DFT results

Au on Sn's site in rutile SnO2 [P42/mnm] (charge -1, spin 1, about D2h symmetry, nucleus: Sn with 6 O at 2.02 to 2.08 Å, 3.2 Å from the atom with the most spin, mean of 2 alike) was studied in DD-PBE0 on HSE06 geometries (remark: the ground state is unsure; the isotropic part lacks core polarization), where its isotropic ¹¹⁹Sn hyperfine coupling a equals 79.3 MHz and its axial ¹¹⁹Sn hyperfine coupling b (A∥ = a + 2b) equals -3.71 MHz.